Simulation summary

Within DFT-PBEsol, Ta4ZnPd5 (space group Cmmm) is found to have a bulk elastic modulus of 205 GPa.